Y2Cu2O5 (C2/m) by DFT (r2SCAN) -> elastic constant (C11) 189 GPa, elastic constant (C12) 47.7 GPa, elastic constant (C13) 95.7 GPa, elastic constant (C22) 320 GPa, elastic constant (C23) 165 GPa, elastic constant (C33) 281 GPa
La2Mg3Rh2 (C2/m) by DFT (r2SCAN) -> elastic constant (C46) 0.4 GPa
MgHgSi2P4 (I-4) by DFT (r2SCAN) -> elastic constant (C16) -1.8 GPa
Ba2HfAs3 (Cmcm, #63) by r²SCAN+rVV10 -> elastic constant (C44) 33.7 GPa, elastic constant (C55) 28.6 GPa, elastic constant (C66) 13.6 GPa
C5H4NBr3 (C2/m, #12) by r²SCAN+rVV10 -> elastic constant (C11) 31.9 GPa, elastic constant (C12) 3.8 GPa, elastic constant (C13) 17.5 GPa, elastic constant (C22) 21.2 GPa, elastic constant (C23) 3.3 GPa, elastic constant (C33) 36.4 GPa
AgSeO3 (C2/m, #12) by r²SCAN+rVV10 (remark: elastically unstable) -> elastic constant (C46) 0.8 GPa
YPdAg (Cmcm, #63) by DFT (r2SCAN) -> elastic constant (C11) 135 GPa, elastic constant (C12) 84.8 GPa, elastic constant (C13) 94.0 GPa, elastic constant (C22) 125 GPa, elastic constant (C23) 68.6 GPa, elastic constant (C33) 122 GPa
RbSiH3 (P21/m) by DFT (r2SCAN) -> elastic constant (C46) 0.8 GPa
BaPtAs2 (P2/m, #10) by r²SCAN+rVV10 -> elastic constant (C46) -33.8 GPa
Mg3(AsO4)2 (P21/c, #14) by DFT (r2SCAN) -> elastic constant (C46) -3.4 GPa
FeMo2Te4 (P1, #1) by r²SCAN+rVV10 -> elastic constant (C44) 7.9 GPa, elastic constant (C55) 10.2 GPa, elastic constant (C66) 12.5 GPa, elastic constant (C14) 2.5 GPa, elastic constant (C15) -2.6 GPa, elastic constant (C16) 3.0 GPa
BaSrMnZn2As2O2 (I4mm, #107) by DFT (r2SCAN) -> elastic constant (C11) 141 GPa, elastic constant (C12) 75.8 GPa, elastic constant (C13) 35.8 GPa, elastic constant (C33) 88.6 GPa, elastic constant (C44) 44.9 GPa, elastic constant (C66) 57.4 GPa
Mn2SnCl6 (P-31m, #162) by r²SCAN+U+rVV10 -> elastic constant (C11) 65.6 GPa, elastic constant (C12) 36.0 GPa, elastic constant (C13) 32.4 GPa, elastic constant (C33) 48.9 GPa, elastic constant (C44) 18.4 GPa, elastic constant (C15) -7.4 GPa
NiV3(PO4)6 (P1, #1) by r²SCAN+U -> elastic constant (C44) 43.9 GPa, elastic constant (C55) 29.8 GPa, elastic constant (C66) 48.7 GPa, elastic constant (C14) 5.7 GPa, elastic constant (C15) 3.9 GPa, elastic constant (C16) 6.6 GPa
Ba8ZnSn2 (C2/m, #12) by DFT (r2SCAN) -> elastic constant (C46) -0.9 GPa
LaPt5Ga2 (Immm) by DFT (r2SCAN) -> elastic constant (C44) 46.4 GPa, elastic constant (C55) 85.3 GPa, elastic constant (C66) 47.9 GPa
Ba3MgMo2O9 (C2) by r²SCAN+U -> elastic constant (C44) 76.2 GPa, elastic constant (C55) 73.2 GPa, elastic constant (C66) 80.8 GPa, elastic constant (C15) 11.6 GPa, elastic constant (C25) -8.3 GPa, elastic constant (C35) 4.0 GPa
Ca3Ni4Ga4 (I-43m, #217) by DFT (r2SCAN) -> elastic constant (C11) 144 GPa, elastic constant (C12) 58.6 GPa, elastic constant (C44) 39.1 GPa
ordered BaAu3Ge0.5Si0.5 (C2/m, #12) by DFT (r2SCAN) -> elastic constant (C44) 16.9 GPa, elastic constant (C55) 18.7 GPa, elastic constant (C66) 23.5 GPa, elastic constant (C15) 10.7 GPa, elastic constant (C25) -12.1 GPa, elastic constant (C35) -1.0 GPa
BaGa3Cr9O19 (P63mc, #186) by r²SCAN+U -> elastic constant (C11) 357 GPa, elastic constant (C12) 146 GPa, elastic constant (C13) 123 GPa, elastic constant (C33) 229 GPa, elastic constant (C44) 97.3 GPa
CaNi2(P2O7)2 (P1, #1) by r²SCAN+U -> elastic constant (C11) 163 GPa, elastic constant (C12) 47.3 GPa, elastic constant (C13) 37.5 GPa, elastic constant (C22) 83.7 GPa, elastic constant (C23) 38.0 GPa, elastic constant (C33) 156 GPa
La4Ag3Zn (Pmm2, #25) by DFT (r2SCAN) -> elastic constant (C44) 13.9 GPa, elastic constant (C55) 1.7 GPa, elastic constant (C66) 23.4 GPa
Y3In2Al (P4/mmm, #123) by DFT (r2SCAN) -> elastic constant (C11) 76.9 GPa, elastic constant (C12) 55.7 GPa, elastic constant (C13) 58.2 GPa, elastic constant (C33) 74.3 GPa, elastic constant (C44) 55.3 GPa, elastic constant (C66) 54.8 GPa
CsSCN (Pnma, #62) by r²SCAN+rVV10 -> elastic constant (C44) 3.3 GPa, elastic constant (C55) 9.9 GPa, elastic constant (C66) 4.1 GPa
Ag5Zn2Ga2 (P-1, #2) by DFT (r2SCAN) -> elastic constant (C44) 23.6 GPa, elastic constant (C55) 18.2 GPa, elastic constant (C66) 14.0 GPa, elastic constant (C14) -7.0 GPa, elastic constant (C15) 5.0 GPa, elastic constant (C16) 13.5 GPa
C22H32N2O5 (P1, #1) by r²SCAN+rVV10 -> elastic constant (C24) 1.2 GPa, elastic constant (C25) 0.1 GPa, elastic constant (C26) -2.2 GPa, elastic constant (C34) 1.5 GPa, elastic constant (C35) -0.9 GPa, elastic constant (C36) -0.1 GPa
ScZr5Al6 (Immm, #71) by DFT (r2SCAN) -> elastic constant (C44) 100 GPa, elastic constant (C55) 40.7 GPa, elastic constant (C66) 99.7 GPa
LaMgIr (Pnma, #62) by DFT (r2SCAN) -> elastic constant (C11) 134 GPa, elastic constant (C12) 68.0 GPa, elastic constant (C13) 49.3 GPa, elastic constant (C22) 119 GPa, elastic constant (C23) 74.8 GPa, elastic constant (C33) 114 GPa
NbFe4Cu (F-43m, #216) by DFT (r2SCAN) -> elastic constant (C11) 200 GPa, elastic constant (C12) 79.4 GPa, elastic constant (C44) 106 GPa
La4PdSi3 (Pmm2, #25) by DFT (r2SCAN) -> elastic constant (C11) 101 GPa, elastic constant (C12) 49.6 GPa, elastic constant (C13) 46.4 GPa, elastic constant (C22) 113 GPa, elastic constant (C23) 47.0 GPa, elastic constant (C33) 83.5 GPa
C4H8F2O6Pb2S2 (C2/c, #15) by r²SCAN+rVV10 -> elastic constant (C44) 13.2 GPa, elastic constant (C55) 9.8 GPa, elastic constant (C66) 17.0 GPa, elastic constant (C15) 11.6 GPa, elastic constant (C25) 6.0 GPa, elastic constant (C35) 2.7 GPa
MnTi4S8 (C2/m, #12) by DFT (r2SCAN) -> elastic constant (C11) 71.1 GPa, elastic constant (C12) 21.4 GPa, elastic constant (C13) 20.2 GPa, elastic constant (C22) 144 GPa, elastic constant (C23) 28.3 GPa, elastic constant (C33) 147 GPa